We ran a mean-field microkinetic model on r²SCAN+rVV10//rev-vdW-DF2 (worse than guessing on published processes) on thermal ALD of ScSi on Sc/Si-terminated ScSi(010) (axes c < a < b) from Sc(Me-amd)3, then SiHCl3, then H2 (doses: 10 Pa for 2 s then 100 Pa for 10 s then 100 Pa for 10 s, with 5 s purges, Me-amd: N,N'-dimethylacetamidinate) (remark: this model missed its lab check; the model has no silicide that is richer in Si; the model has no sink for the precursor's carbon, so any that stays limits growth; some by-products' volatility is assumed; saturation is unsure, as dense layers rebuild the surface; no growth of ScSi, with solid SiC favoured; that may be false, as this functional puts deposition too far uphill) and found that its net Sc deposition per ALD cycle at 100 °C is 0.00 atoms/nm², its net Sc deposition per ALD cycle at 200 °C is 0.00 atoms/nm² and its net Sc deposition per ALD cycle at 300 °C is 0.00 atoms/nm².